{"formula": "amorphous In-Ga oxide (In:Ga = 2:1)", "case": "Ga atom (with a share of the trapped electrons; neighbours O at 1.89, 1.91, 2.08 and 2.08 Å; nearest metal In at 2.66 Å; 1.85 Å from the defect) at an O vacancy (charge 0; the missing O was bonded to 1 In and 2 Ga; nearest metals In at 1.8 Å, Ga at 1.8 Å, Ga at 2.7 Å, Ga at 3.0 Å and In at 3.6 Å)", "xc": "DFT (r2SCAN)", "remark": "not checked against measurements; a learned potential made the glass; the structure isn't a minimum in HSE06; it may ionize in a larger cell; with the core hole its sign may differ", "initial-state Ga 1s binding-energy shift (relative to its element's mean in the defect-free film) [eV]": 0.08, "initial-state Ga 1s binding-energy shift (relative to the same atom without the defect) [eV]": 0.14}
{"formula": "amorphous In-Ga-Zn oxide (In:Ga:Zn = 1:3:2)", "case": "Ga atom (bonded to 4 O; 3.63 Å from the defect) at an O vacancy (charge 0; the missing O was bonded to 1 In and 2 Zn; nearest metals Zn at 1.8 Å, In at 1.8 Å, Zn at 1.8 Å, In at 3.4 Å and In at 3.4 Å)", "xc": "DFT (r2SCAN)", "remark": "not checked against measurements; a learned potential made the glass; with the core hole its sign may differ", "initial-state Ga 1s binding-energy shift (relative to its element's mean in the defect-free film) [eV]": -0.06, "initial-state Ga 1s binding-energy shift (relative to the same atom without the defect) [eV]": 0.08}
{"formula": "amorphous In-Ga oxide (In:Ga = 1:5)", "case": "Ga atom (neighbours O at 1.79, 1.80, 1.85 and 1.95 Å; nearest metal Ga at 2.73 Å; 2.97 Å from the defect) at interstitial H (charge +1; as a hydroxyl; nearest metals Ga at 2.4 Å, In at 2.6 Å, Ga at 2.7 Å, Ga at 2.9 Å and Ga at 3.0 Å)", "xc": "DFT (r2SCAN)", "remark": "not checked against measurements; a learned potential made the glass; without the cell's charged background, about 0.2 eV higher per unit of positive charge; with the core hole its sign may differ", "initial-state Ga 1s binding-energy shift (relative to its element's mean in the defect-free film) [eV]": 0.02, "initial-state Ga 1s binding-energy shift (relative to the same atom without the defect) [eV]": 0.24}
{"formula": "amorphous In-Ga-Zn oxide (In:Ga:Zn = 3:2:1)", "case": "Ga atom (bonded to 4 O; 2.79 Å from the defect) at interstitial H (charge +1; as a hydroxyl; nearest metals Ga at 2.4 Å, Zn at 2.7 Å, In at 2.7 Å, Ga at 2.8 Å and In at 3.2 Å)", "xc": "DFT (r2SCAN)", "remark": "not checked against measurements; a learned potential made the glass; without the cell's charged background, about 0.2 eV higher per unit of positive charge; with the core hole its sign may differ", "initial-state Ga 1s binding-energy shift (relative to its element's mean in the defect-free film) [eV]": -0.10, "initial-state Ga 1s binding-energy shift (relative to the same atom without the defect) [eV]": -0.06}
{"formula": "amorphous gallium-zinc oxide (5:1 Ga:Zn)", "case": "Ga atom (bonded to 4 O; 3.67 Å from the defect) at an O vacancy (charge 0; the missing O was bonded to 3 Ga; nearest metals Ga at 1.5 Å, Ga at 1.6 Å, Ga at 2.1 Å, Ga at 3.6 Å and Ga at 3.7 Å)", "xc": "DFT (r2SCAN)", "remark": "not checked against measurements; a learned potential made the glass; with the core hole its sign may differ", "initial-state Ga 1s binding-energy shift (relative to its element's mean in the defect-free film) [eV]": -0.02, "initial-state Ga 1s binding-energy shift (relative to the same atom without the defect) [eV]": -0.03}
{"formula": "amorphous gallium-zinc oxide (1:5 Ga:Zn)", "case": "Ga atom (bonded to 4 O; 3.09 Å from the defect) at interstitial H (charge -1; as H on metal; nearest metals Zn at 1.6 Å, Ga at 1.7 Å, Ga at 3.1 Å, Zn at 3.2 Å and Zn at 3.4 Å)", "xc": "DFT (r2SCAN)", "remark": "not checked against measurements; a learned potential made the glass; usually not the lowest form at this charge; without the cell's charged background, about 0.2 eV higher per unit of positive charge; with the core hole its sign may differ", "initial-state Ga 1s binding-energy shift (relative to its element's mean in the defect-free film) [eV]": 0.03, "initial-state Ga 1s binding-energy shift (relative to the same atom without the defect) [eV]": -0.18}
{"formula": "amorphous oxide with a metal composition of In:Ga:Zn = 1:4:1", "case": "Ga atom (bonded to 5 O; 2.85 Å from the defect) at interstitial H (charge -1; as H on metal; nearest metals Ga at 1.6 Å, Zn at 1.8 Å, Ga at 2.8 Å, Ga at 2.9 Å and In at 3.1 Å)", "xc": "DFT (r2SCAN)", "remark": "not checked against measurements; a learned potential made the glass; usually not the lowest form at this charge; includes a lasting rearrangement of the glass; without the cell's charged background, about 0.2 eV higher per unit of positive charge; with the core hole its sign may differ", "initial-state Ga 1s binding-energy shift (relative to its element's mean in the defect-free film) [eV]": -0.23, "initial-state Ga 1s binding-energy shift (relative to the same atom without the defect) [eV]": 0.08}
{"formula": "amorphous gallium-zinc oxide (1:1 Ga:Zn)", "case": "Ga atom (with a share of the trapped electrons; neighbours O at 1.88 and 1.92 Å; H at 1.69 Å; nearest metal Ga at 2.47 Å; 1.09 Å from the defect) at an O vacancy holding one H (charge -1; as H on metal; the missing O was bonded to 2 Ga and 2 Zn; nearest metals Ga at 1.1 Å, Ga at 1.7 Å, Zn at 2.3 Å, Zn at 2.4 Å and Zn at 3.5 Å)", "xc": "DFT (r2SCAN)", "remark": "not checked against measurements; a learned potential made the glass; metals trap two of the electrons; without the cell's charged background, about 0.2 eV higher per unit of positive charge; with the core hole its sign may differ", "initial-state Ga 1s binding-energy shift (relative to its element's mean in the defect-free film) [eV]": 0.30, "initial-state Ga 1s binding-energy shift (relative to the same atom without the defect) [eV]": 0.22}